DFT results

Calculations on an N dangling bond (backed by two Si) with added H near the interface of Si$_3$N$_4$ on the polar faces of GaN (3.4 Å deep in a-Si$_3$N$_4$ on N-face GaN (000$\bar{1}$), interface 2) with r2SCAN (remark: one site in one model; a lower structure may be missing; not checked against measurements) yield a passivation reaction energy relative to H$_2$ molecules, with the Fermi level at GaN midgap (negative if exothermic) of -1.93 eV.